DFT results

r2SCAN gives C28H22Ag2Cl2O8 in P-1 a r2SCAN gap without the coupling of 2.05 eV.